First-principles data

Y8RuIrSe6 (Immm) was studied in vdW-DF, where its N(E) within ~0.4 eV of E_F equals 0.595 states/eV per atom.
Al on the Si site (next to 4 Ir and 1 Si) in orthorhombic Ir3La2RhSi4 (C222) (1/12 substitution) was studied in DFT (PBEsol), where its N(E) within ~0.4 eV of E_F equals 0.434 states/eV per atom.
Cr substituting for Mo (site 2 of 3) in Mo3VSe3Te5 (P3m1) (1 in 9) was studied in optB88-vdW, where its N(E) within ~0.4 eV of E_F equals 0.255 states/eV per atom, its spin polarisation of the electronic states near the Fermi level equals 6.30 %, its M_tot per cell equals 2.687 Bohr magnetons and its maximum local spin moment equals 1.403 Bohr magnetons.
Within hybrid DFT (HSE06), trigonal Al3Cu2Hf3Rh (P31m) is found to have a N(E) within ~0.4 eV of E_F of 0.468 states/eV per atom.
Within rVV10, orthorhombic ClI2Zr (Ama2) is found to have a N(E) within ~0.4 eV of E_F of 0.590 states/eV per atom.
Within hybrid DFT (HSE06), a neutral missing Al atom (8-fold site) in tetragonal Al3NiRh2 (P4/mmm) (24-site supercell) is found to have a N(E) within ~0.4 eV of E_F of 0.237 states/eV per atom.
Within HSEsol, cubic Pd12W (Im-3) is found to have a N(E) within ~0.4 eV of E_F of 0.727 states/eV per atom.
trigonal IrSiTi (P31m) was studied in DFT (PBEsol) (remark: doubtful: the average over energy may be far from the value at the Fermi level itself, and can even change the other way), where its N(E) within ~0.4 eV of E_F equals 0.659 states/eV per atom.